DFT results

With DFT (PBEsol), we obtain for Al6PAs4Sb in Pmm2 an E_form of -0.38 eV atom⁻¹.

With MACE-MPA-0 (machine-learned potential), we obtain for MgHfSiO5 in Cc a VRH shear modulus G of 64.35 GPa, an E_VRH of 161.4 GPa, a Hill-averaged Poisson ratio of 0.254, an isotropic aggregate V_P of 6.162 km s⁻¹, a polycrystalline transverse sound velocity of 3.538 km s⁻¹ and an elastic-constant Debye temperature T_D of 503.4 K.